DFT results

HSE run on SnCaN₂ (Pna2₁) finished: net magnetic moment μ = 0.00 μ_B/atom
GGA-PBEsol run on A15 RuCr₃ finished: net magnetic moment μ = 0.00 μ_B/atom
r²SCAN run on ErTa2N4 (Cmcm) (remark: 4f moments left out) finished: net magnetic moment μ = 0.00 μ_B/atom
r2SCAN0 run on Zr₇SrSbO₁₆ (P1) finished: net magnetic moment μ = 0.04 μ_B/atom
r²SCAN run on SnCuTi (P6₃mc) (remark: the magnetic order is undecided) finished: net magnetic moment μ = 0.00 μ_B/atom
r2SCAN+rVV10 run on Al₂LiTe₃I (Cm) finished: net magnetic moment μ = 0.00 μ_B/atom
r2SCAN+rVV10 run on Lu₂SI₂ (R-3m) finished: net magnetic moment μ = 0.00 μ_B/atom
r²SCAN run on Zn₂Au₄Ag₅ (P2/m) finished: net magnetic moment μ = 0.00 μ_B/atom
r²SCAN run on AgHf₁₅Ge₁₆ (Cm) finished: net magnetic moment μ = 0.00 μ_B/atom
r2SCAN+U run on Cu₈LaBa₁₅O₂₄ (C2) (remark: the magnetic order is undecided) finished: net magnetic moment μ = 0.02 μ_B/atom
r²SCAN run on Bi₃TeO₇ (C222₁) finished: net magnetic moment μ = 0.00 μ_B/atom
r²SCAN run on MoMg₃N₄ (Pmn2₁) finished: net magnetic moment μ = 0.00 μ_B/atom
r2SCAN+rVV10 run on ScGaB₂O₆ (R-3) finished: net magnetic moment μ = 0.00 μ_B/atom
r²SCAN run on ZnPdCa (Pnma) finished: net magnetic moment μ = 0.00 μ_B/atom
r²SCAN run on Hf₃C₂ (Fddd) finished: net magnetic moment μ = 0.00 μ_B/atom
r2SCAN+rVV10 run on MgZn2Te3 (Imm2) finished: net magnetic moment μ = 0.00 μ_B/atom
r²SCAN run on Al₂Mo (Fddd) finished: net magnetic moment μ = 0.00 μ_B/atom
r²SCAN run on SnLa₂Te (C2/c) finished: net magnetic moment μ = 0.00 μ_B/atom
r²SCAN run on népouite (Ni₃Si₂O₉H₄) (P31m) (remark: the magnetic order is undecided) finished: net magnetic moment μ = 0.33 μ_B/atom
r2SCAN+rVV10 run on Ga₃O₇P (R3m) finished: net magnetic moment μ = 0.00 μ_B/atom
r²SCAN run on UY₆O₁₂ (R-3) finished: net magnetic moment μ = 0.00 μ_B/atom
rev-vdW-DF2 run on ScHCl2 (P63/mmc) finished: net magnetic moment μ = 0.00 μ_B/atom
r2SCAN+rVV10 run on CdV2O6 (Pbcn) finished: net magnetic moment μ = 0.00 μ_B/atom
r²SCAN run on Pt₂Y₃Ge₃ (Cmcm) finished: net magnetic moment μ = 0.00 μ_B/atom
r2SCAN+U run on BiSc7Cr8Te8O48 (P-1) finished: net magnetic moment μ = 0.00 μ_B/atom
r²SCAN run on Th₅GeSe₄ (I4/m) finished: net magnetic moment μ = 0.00 μ_B/atom
r2SCAN+U run on V₇NiBa₂₄O₄₀ (I-4m2) (remark: the magnetic order is undecided) finished: net magnetic moment μ = 0.04 μ_B/atom
r²SCAN run on IrMn₅ (Cmmm) (remark: the magnetic order is undecided) finished: net magnetic moment μ = 0.50 μ_B/atom
r2SCAN+rVV10 run on TaGa₁₁La₆O₂₈ (C2) finished: net magnetic moment μ = 0.00 μ_B/atom
r2SCAN+rVV10 run on BaICl (P4/nmm) finished: net magnetic moment μ = 0.00 μ_B/atom
r²SCAN run on YK₃Si₂O₇ (P6₃/mcm) finished: net magnetic moment μ = 0.00 μ_B/atom
r2SCAN+rVV10 run on Sn₃SrSe₄ (Cmmm) finished: net magnetic moment μ = 0.00 μ_B/atom